* BaY₂PdO₅ (P4/mbm), conduction electrons: r2SCAN + spin-orbit coupling Seebeck coefficient at 300 K and a carrier concentration of 1e+18 cm⁻³ -755 uV/K, Seebeck coefficient at 300 K and a carrier concentration of 1e+19 cm⁻³ -556 uV/K, Seebeck coefficient at 300 K and a carrier concentration of 1e+20 cm⁻³ -358 uV/K, Seebeck coefficient at 300 K and a carrier concentration of 1e+21 cm⁻³ -164 uV/K
* TbSF (P4/nmm), holes: r2SCAN + spin-orbit coupling Seebeck coefficient at 300 K and a carrier concentration of 1e+18 cm⁻³ 497 uV/K, Seebeck coefficient at 300 K and a carrier concentration of 1e+19 cm⁻³ 303 uV/K, Seebeck coefficient at 300 K and a carrier concentration of 1e+20 cm⁻³ 138 uV/K, Seebeck coefficient at 300 K and a carrier concentration of 1e+21 cm⁻³ 53 uV/K
* ABW-type RbAlSiO₄, holes in the valence band: HSE06 + spin-orbit coupling Seebeck coefficient at 300 K and a carrier concentration of 1e+18 cm⁻³ 690 uV/K, Seebeck coefficient at 300 K and a carrier concentration of 1e+19 cm⁻³ 492 uV/K, Seebeck coefficient at 300 K and a carrier concentration of 1e+20 cm⁻³ 298 uV/K, Seebeck coefficient at 300 K and a carrier concentration of 1e+21 cm⁻³ 126 uV/K
* lithium orthotitanate (Cmcm), conduction electrons: HSE06 + spin-orbit coupling (remark: The electrons are so heavy that they may hop rather than move in bands, which the calculation assumes) Seebeck coefficient at 300 K and a carrier concentration of 1e+18 cm⁻³ -740 uV/K, Seebeck coefficient at 300 K and a carrier concentration of 1e+19 cm⁻³ -542 uV/K, Seebeck coefficient at 300 K and a carrier concentration of 1e+20 cm⁻³ -345 uV/K, Seebeck coefficient at 300 K and a carrier concentration of 1e+21 cm⁻³ -156 uV/K
* ZnHfN₂ (P3m1), holes in the valence band: HSE06 + spin-orbit coupling Seebeck coefficient at 300 K and a carrier concentration of 1e+18 cm⁻³ 438 uV/K, Seebeck coefficient at 300 K and a carrier concentration of 1e+19 cm⁻³ 251 uV/K, Seebeck coefficient at 300 K and a carrier concentration of 1e+20 cm⁻³ 122 uV/K, Seebeck coefficient at 300 K and a carrier concentration of 1e+21 cm⁻³ 40 uV/K
* BiZnF5 (C2/c), holes: r2SCAN + spin-orbit coupling Seebeck coefficient at 300 K and a carrier concentration of 1e+18 cm⁻³ 679 uV/K, Seebeck coefficient at 300 K and a carrier concentration of 1e+19 cm⁻³ 481 uV/K, Seebeck coefficient at 300 K and a carrier concentration of 1e+20 cm⁻³ 284 uV/K, Seebeck coefficient at 300 K and a carrier concentration of 1e+21 cm⁻³ 104 uV/K
* SrSnF₄ (P4/nmm), holes in the valence band: r2SCAN + spin-orbit coupling Seebeck coefficient at 300 K and a carrier concentration of 1e+18 cm⁻³ 745 uV/K, Seebeck coefficient at 300 K and a carrier concentration of 1e+19 cm⁻³ 546 uV/K, Seebeck coefficient at 300 K and a carrier concentration of 1e+20 cm⁻³ 348 uV/K, Seebeck coefficient at 300 K and a carrier concentration of 1e+21 cm⁻³ 153 uV/K
* Nd2Pt2O7 (Fd-3m), holes: r2SCAN + spin-orbit coupling (remark: The undoped crystal's own electrons and holes change the coefficient by 10 μV/K or more up to 10¹⁸ per cm³ at 900 K, and the second set's often at heavier doping and lower temperature too. Those values hang on the gap, and on giving electrons and holes the same relaxation time. r2SCAN usually makes a gap too narrow. In the DFT code and without spin-orbit coupling, HSE06 gives these bands a gap of 2.67 eV; The holes are so heavy that they may hop rather than move in bands, which the calculation assumes) Seebeck coefficient at 300 K and a carrier concentration of 1e+18 cm⁻³ 777 uV/K, Seebeck coefficient at 300 K and a carrier concentration of 1e+19 cm⁻³ 579 uV/K, Seebeck coefficient at 300 K and a carrier concentration of 1e+20 cm⁻³ 381 uV/K, Seebeck coefficient at 300 K and a carrier concentration of 1e+21 cm⁻³ 190 uV/K
* indium antimonide, conduction electrons: HSE06 + spin-orbit coupling Seebeck coefficient at 300 K and a carrier concentration of 1e+18 cm⁻³ -62 uV/K, Seebeck coefficient at 300 K and a carrier concentration of 1e+19 cm⁻³ -31 uV/K
* Sc₄GeTe₄ (C2/m), conduction electrons: r2SCAN + spin-orbit coupling (remark: The undoped crystal's own electrons and holes change the coefficient by 10 μV/K or more up to 10²¹ per cm³ at 300 K, up to 10²¹ at 600 K and up to 10²¹ at 900 K, and the second set's often at heavier doping and lower temperature too. Those values hang on the overlap, and on giving electrons and holes the same relaxation time. r2SCAN can close a real gap. HSE06 gives these bands no gap) Seebeck coefficient at 300 K and a carrier concentration of 1e+18 cm⁻³ -21 uV/K, Seebeck coefficient at 300 K and a carrier concentration of 1e+19 cm⁻³ -21 uV/K, Seebeck coefficient at 300 K and a carrier concentration of 1e+20 cm⁻³ -22 uV/K, Seebeck coefficient at 300 K and a carrier concentration of 1e+21 cm⁻³ -19 uV/K
* SrCaCr₂O₈ (I4̄m2), holes in the valence band: r2SCAN + spin-orbit coupling (remark: The holes are so heavy that they may hop rather than move in bands, which the calculation assumes) Seebeck coefficient at 300 K and a carrier concentration of 1e+18 cm⁻³ 754 uV/K, Seebeck coefficient at 300 K and a carrier concentration of 1e+19 cm⁻³ 556 uV/K, Seebeck coefficient at 300 K and a carrier concentration of 1e+20 cm⁻³ 360 uV/K, Seebeck coefficient at 300 K and a carrier concentration of 1e+21 cm⁻³ 186 uV/K
* Cu2ZnSnTe2Se2 (C2), holes: r2SCAN + spin-orbit coupling (remark: The undoped crystal's own electrons and holes change the coefficient by 10 μV/K or more up to 10¹⁹ per cm³ at 300 K, up to 10²⁰ at 600 K and up to 10²⁰ at 900 K, and the second set's often at heavier doping and lower temperature too. Those values, of which some even have their sign reversed, hang on the gap, and on giving electrons and holes the same relaxation time. r2SCAN usually makes a gap too narrow. HSE06 gives these bands a gap of 0.50 eV) Seebeck coefficient at 300 K and a carrier concentration of 1e+18 cm⁻³ -75 uV/K, Seebeck coefficient at 300 K and a carrier concentration of 1e+19 cm⁻³ 114 uV/K, Seebeck coefficient at 300 K and a carrier concentration of 1e+20 cm⁻³ 115 uV/K, Seebeck coefficient at 300 K and a carrier concentration of 1e+21 cm⁻³ 49 uV/K
* LiErO₂ (P2₁/c), conduction electrons: r2SCAN + spin-orbit coupling Seebeck coefficient at 300 K and a carrier concentration of 1e+18 cm⁻³ -395 uV/K, Seebeck coefficient at 300 K and a carrier concentration of 1e+19 cm⁻³ -205 uV/K, Seebeck coefficient at 300 K and a carrier concentration of 1e+20 cm⁻³ -64 uV/K
* alpha-BaAl₂Ge₂, holes in the valence band: HSE06 + spin-orbit coupling Seebeck coefficient at 300 K and a carrier concentration of 1e+18 cm⁻³ -8 uV/K, Seebeck coefficient at 300 K and a carrier concentration of 1e+19 cm⁻³ -2 uV/K, Seebeck coefficient at 300 K and a carrier concentration of 1e+20 cm⁻³ 30 uV/K, Seebeck coefficient at 300 K and a carrier concentration of 1e+21 cm⁻³ 22 uV/K
* K₂Sn(NH₂)₆ (R3̄), holes in the valence band: r2SCAN + spin-orbit coupling (remark: The holes are so heavy that they may hop rather than move in bands, which the calculation assumes) Seebeck coefficient at 300 K and a carrier concentration of 1e+18 cm⁻³ 780 uV/K, Seebeck coefficient at 300 K and a carrier concentration of 1e+19 cm⁻³ 582 uV/K, Seebeck coefficient at 300 K and a carrier concentration of 1e+20 cm⁻³ 383 uV/K, Seebeck coefficient at 300 K and a carrier concentration of 1e+21 cm⁻³ 185 uV/K
* AgGeF₅ (C2/c), conduction electrons: r2SCAN + spin-orbit coupling Seebeck coefficient at 300 K and a carrier concentration of 1e+18 cm⁻³ -417 uV/K, Seebeck coefficient at 300 K and a carrier concentration of 1e+19 cm⁻³ -225 uV/K, Seebeck coefficient at 300 K and a carrier concentration of 1e+20 cm⁻³ -75 uV/K